gaseous MnBr⁺ (sextet, cation of: manganese monobromide) was studied in ωB97X-D3(BJ), where its r(Mn-Br) equals 2.235 Å.